{"formula": "orthorhombic PbRu2Sn3", "sg": "#42", "xc": "r2SCAN", "heat of formation [eV/atom]": 0.0}
{"formula": "triclinic As14In2Te19", "sg": "#1", "case": "dopants close together", "xc": "PET-MAD-S 1.6+D3(BJ) (machine-learned potential)", "E(pair) − E(isolated defects) [eV]": 0.054}
{"formula": "tetragonal In2LaPdRh(100) slab", "sg": "#129", "case": "4.5 Å thin film", "xc": "vdW-DF3-opt1", "remark": "doubtful: it includes the strain energy of another functional's geometry", "surface energy per unit area [J m-2]": 0.9}
{"formula": "tetragonal MgMnPt2", "sg": "#123", "case": "Mo atom occupying a Mn lattice site, substituted fraction x = 1/8", "xc": "PET-OMat-S (machine-learned potential)", "remark": "not the ground state", "substitution energy E_sub [eV]": 1.6}